Computed values

| formula | symmetry | case | functional | remark | result |
|---|---|---|---|---|---|
| otherwise H-covered Si(001)-2×1 with rebonded SB steps | - | reaction GeH3CH3(g) → GeH2CH3* + H* (dissociative adsorption) at two neighbouring rebonded atoms at a step's foot (bare Si and bare Si), 4.73 nm² cell | r2SCAN+rVV10 | - | difference in zero-point energy between the transition state and the adsorbed state -0.04 eV; zero-point energy correction to the transition-state energy relative to the separated reactants -0.03 eV; ΔE_ZPE of adsorption, prior to reaction 0.01 eV; difference in zero-point energy between the product and the separated reactants (product minus reactants) 0.04 eV |
| gallium arsenide (GaAs) | F-43m, No. 216 | Si_As at the As core of the 90° Shockley partial dislocation, Burgers vector 1/6⟨112⟩, line along ⟨110⟩, glide plane (111), core structure: glide set, with the double-period reconstruction, one defect per 16.0 Å of line | HSE06 on r2SCAN geometries | the same calculation in r2SCAN missed its lab check in Si; includes the potential of a charged line, which depends on the cell | defect–dislocation interaction energy at defect charge q = -1, with attraction counted as positive 0.94 eV |
| HfO2:Ba (Pca2₁, 3.12% cation-site substitution, 1.56% of O sites vacant for charge balance) | - | Hf31BaO63 SQS supercell, one configuration, matched to the polar phase's (001) plane at -3% biaxial strain, own lowest-energy orientation | HSE06 on r2SCAN+rVV10 geometries | not checked against measurements | calculated E_gap (counting any defect levels) 5.69 eV |
| L12 Cu3Pt | - | - | r2SCAN + Boltzmann transport | this method missed its lab check | electron-phonon resistivity ρe-ph at T = 295 K 3.14 μΩ-cm; electron-phonon resistivity ρe-ph at T = 373 K 4.01 μΩ-cm; electron-phonon resistivity ρe-ph at T = 673 K 7.25 μΩ-cm |
| amorphous indium gallium zinc oxide with an atomic ratio of In:Ga:Zn = 4:2:3 | - | O atom (bonded to 2 In and 2 Zn at 1.91 to 2.16 Å), defect-free, melt-quenched sample 4 | LAK on r2SCAN geometries | such values missed their lab check; a learned potential made the glass | ¹⁷O NMR quadrupolar coupling parameter C_Q -1.67 MHz |
| RhAl | Pm-3m | Rh on Al's site paired with one Al vacancy | r2SCAN | not checked against measurements | binding energy Eb for Al vacancy and Rh on Al's site (positive if bound) -0.20 eV |
| gas-phase dissociative ionization e⁻ + ZnMe2(PH3) → ZnMe(PH3) + CH3⁺ + 2 e⁻ | - | - | r2SCAN-D4//ωB97X-D3(BJ) | not checked against measurements | thermochemical onset at 0 K 13.03 eV |
| conversion of adsorbed C2H2 and adsorbed oxygen into adsorbed CHC and adsorbed OH on Pt(111) | - | - | optB88-vdW//rev-vdW-DF2 | the same calculation in rev-vdW-DF2 missed its lab check | activation energy Ea (reference: reactants adsorbed separately) 1.48 eV |
| a-Ga2O3 | - | Ga atom (bonded to 5 O at 1.82 to 2.19 Å), defect-free, melt-quenched sample 3 | r2SCAN | such values missed their lab check; a learned potential made the glass; the sign means little, as η is near 1 | ⁷¹Ga NMR quadrupolar coupling parameter C_Q 21.5 MHz; EFG asymmetry parameter η 0.96 |
| Si(100)-(2×1), with one H on each dimer atom versus amorphous SiO2 with 4.1 OH per nm² | - | initial uptake of HfCl4 after the inhibitor trimethoxy(propyl)silane (100 Pa; a layer with a one-molecule gap in each cell wherever it stays), precursor at 10 Pa | transition-state theory on optB88-vdW//r2SCAN+rVV10 (no better than guessing on published processes) | r2SCAN+rVV10 missed its lab check on sticking probabilities; first steps on ideal surfaces, not a film's selectivity; one patch of a glass that a learned potential made; the limits are for a further step that takes 1 s or no time; the slab has a lower form; this approach missed its lab check on selectivity | lower limit on log10 of the uptake rate on H-terminated Si normalized to that on SiO2 at 150 °C -18.9; lower limit on log10 of the uptake rate on H-terminated Si normalized to that on SiO2 at 250 °C -16.1; lower limit on log10 of the uptake rate on H-terminated Si normalized to that on SiO2 at 350 °C -14.2; log₁₀ of the H-terminated Si to SiO2 uptake-rate ratio at 150 °C (upper limit) -12.3; log₁₀ of the H-terminated Si to SiO2 uptake-rate ratio at 250 °C (upper limit) -10.8; log₁₀ of the H-terminated Si to SiO2 uptake-rate ratio at 350 °C (upper limit) -9.7 |
| dissociative electron capture by IrCl(NH2) in the gas phase giving IrCl + NH2⁻ | - | - | r2SCAN-D4//ωB97X-D3(BJ) | not checked against measurements; a ground state's spin is unsure | thermochemical onset at 0 K 3.05 eV |
| phenol adsorbed on bare Rh(111) | - | undissociated, 1.01 molecules/nm² | r2SCAN+rVV10 | - | energy cost of deforming the surface to its adsorbed geometry 0.29 eV; deformation energy of the adsorbate 1.41 eV; interaction energy of the strained adsorbate and surface in the distortion/interaction analysis -4.58 eV; nonlocal correlation contribution to the adsorption energy (dispersion) -0.79 eV |
| single gas-phase pair of neutral Sn and Pb atoms | - | lowest state found, classical two-body scattering using the repulsive portion of V(R), COM collision energy | scalar-relativistic Hartree-Fock | not checked against measurements | diffusion cross-section Q⁽¹⁾ at E = 100 eV 5.96 Å²; diffusion cross-section Q⁽¹⁾ at E = 300 eV 3.96 Å²; diffusion cross-section Q⁽¹⁾ at E = 1000 eV 2.31 Å²; diffusion cross-section Q⁽¹⁾ at E = 3000 eV 1.29 Å² |
| amorphous Si3N4 with 4.3 NH2 and 4.3 NH per nm² | - | etch step (*N)2SiF2 + H2O(g) → (*N)SiF2(OH) + *NH (H2O breaking the Si-N back bond; once the site has reacted with 1 HF), at the Si that starts bonded to F at 1.59, F at 1.61, N at 1.73 and N at 1.75 Å, whose 1.73 Å bond breaks, 1.16 nm² cell | transition-state theory on r2SCAN+rVV10 | this method missed its lab check on barriers; its edge-sharing tetrahedra may be unusually reactive; one patch of a glass that a learned potential made; one site of one small amorphous model; the surface is metastable, as it has a lower form | log10 of the forward rate per vacant site (s⁻¹) from the gas at a reactant partial pressure of 1 Torr and 25 °C -17.3; log10 of the forward rate per vacant site (s⁻¹) from the gas at a reactant partial pressure of 1 Torr and 250 °C -9.2; log10 of the forward rate per vacant site (s⁻¹) from the gas at a reactant partial pressure of 1 Torr and 600 °C -4.7; log10 of the rate constant in s⁻¹ for reaction from the adsorbed state at 25 °C -14.6; log10 of the rate constant in s⁻¹ for reaction from the adsorbed state at 250 °C -3.3; log10 of the rate constant in s⁻¹ for reaction from the adsorbed state at 600 °C 2.7 |
| amorphous indium gallium zinc oxide with an atomic ratio of In:Ga:Zn = 1:2:1 | - | O atom (bonded to 1 In, 2 Ga and 1 Zn; 2.64 Å from the defect) at interstitial H (charge +1; as a hydroxyl; nearest metals Ga at 2.4 Å, Ga at 2.4 Å, Zn at 2.4 Å, Ga at 2.7 Å and Zn at 2.9 Å) | r2SCAN | not checked against measurements; a learned potential made the glass; without the cell's charged background, about 0.2 eV higher per unit of positive charge; with the core hole its sign may differ | O 1s binding energy shift in the initial-state approximation, relative to the O mean in the pristine film 0.34 eV; initial-state ΔBE(O 1s) vs. the same atom without the defect 0.18 eV |
| ceria (CeO2) | Fm-3m | F on O's site | r2SCAN | - | F–Ce nearest-neighbour bond length for charge 0 2.44 Å; F displacement from the ideal lattice site, charge state 0 0.02 Å |